Calculated properties

Formula, Case, Theory, Remark, Result
gas-phase dissociation TeMe(SiH3) → TeMe + SiH3, -, PBE0-D3(BJ)//ωB97X-D3(BJ), not checked against measurements, 0 K bond dissociation energy 2.58 eV
amorphous Al2O3 surface with an OH density of 7.2 nm⁻², "RuO4 adsorbed, surface cell area 1.11 nm²", transition-state theory on optB88-vdW//r2SCAN+rVV10, not checked against measurements; includes a surface proton's move; one patch of a glass that a learned potential made; the slab has a lower form, Arrhenius parameter Ea of molecular desorption at 250 °C 0.75 eV; log10 of the molecular desorption rate constant in s⁻¹ at 150 °C 7.0; log10 of the molecular desorption rate constant in s⁻¹ at 250 °C 8.7; log10 of the molecular desorption rate constant in s⁻¹ at 350 °C 9.8; log10 of the molecular desorption rate constant in s⁻¹ at 450 °C 10.6
bare TiN(100), "reaction [C4H12NSi]* + Hf(NMe2)4 → NMe2* + [C4H12NSi]Hf(NMe2)3* (Hf(NMe2)4 = tetrakis(dimethylamido)hafnium) at a full inhibitor layer of bis(dimethylamino)dimethylsilane (bound by SiMe2(NMe2)2 → SiC4H12N* + C2H6N*; 1.1 per nm²), 1.78 nm² cell", rev-vdW-DF2//r2SCAN+rVV10, not checked against measurements; a higher saddle may lie on the way; an unconfirmed saddle; other bonds change too, apparent activation energy relative to the separated reactants 2.00 eV; energy barrier with respect to the adsorbed state 2.68 eV
amorphous ternary oxide containing indium and gallium in a mole ratio of 1 to 2, "O atom (bonded to 3 In and 1 Ga; 3.35 Å from the defect) at an O vacancy (charge +2; the missing O was bonded to 2 In and 2 Ga; nearest metals In at 2.1 Å, Ga at 2.4 Å, Ga at 2.5 Å, In at 2.5 Å and Ga at 3.6 Å)", DFT-r2SCAN, "not checked against measurements; a learned potential made the glass; without the cell's charged background, about 0.2 eV higher per unit of positive charge; with the core hole its sign may differ", "O 1s BE shift (initial state only) vs. mean O BE of the defect-free film -0.27 eV; initial-state contribution to the O 1s binding energy shift, referenced to the same atom with no defect present 0.11 eV"
underdense amorphous InGaZnO4 of density 5.24 g/cm³, "Ga atom (bonded to 4 O at 1.81 to 1.85 Å) (the lower in coupling of 2 such), quenched sample no. 8, free of defects", r2SCAN with semicore states, such values missed their lab check; a learned potential made the glass, ⁷¹Ga C_Q -8.3 MHz
SiH2F2 adsorbed on Ni/Si-terminated NiSi(010) (axes b < a < c), -, rev-vdW-DF2, -, "vibrational zero-point energy change accompanying adsorption -0.01 eV; net charge of the adsorbed species by Bader analysis -0.14 e; work-function difference between the surface with and without the adsorbate, one adsorbate per 1.16 nm² 0.33 eV; highest harmonic vibrational frequency of the adsorbate 1550 cm-1"
perovskite cell of 8 SrTiO3 units with 4 of its strontium atoms replaced by calcium, "one quasi-random cell, (001) film clamped to the lattice of SrRuO3, space group Pm, pseudocubic axes a ≤ b", r2SCAN+rVV10, not checked against measurements; the perovskite cell's tilts and polarity may come from its cation order; for one orientation of the dopants, average inter-octahedral bond angle at the shared anions 161.0 °
gas-phase EI fragmentation WHCl3 + e⁻ → [WCl3]⁺ + H + 2e⁻, -, PBE0-D3(BJ)//ωB97X-D3(BJ), not checked against measurements; a ground state's spin is unsure, thermochemical threshold Eth(0 K) 10.95 eV